[r2SCAN-D4/SMD//B3LYP-D4] HF + GeCl2(OH)(OGeH3) reaction yielding GeH3(OH) + GeFCl2(OH) in water, undissociated molecules at 1 mol/L in pure water, no explicit solvent (remark: checked against only a few measurements; the continuum hydrates HF too weakly): ΔG of reaction (25 °C) = -13.7 kJ/mol
[RPBE//r2SCAN+rVV10] clean (110) surface of molybdenum, reaction InCp → In* + C5H5* (InCp = (cyclopentadienyl)indium), 1.12 nm² cell (remark: r2SCAN+rVV10 missed its lab check on barriers; a higher saddle may lie on the way): E_TS relative to the separated reactants = -0.81 eV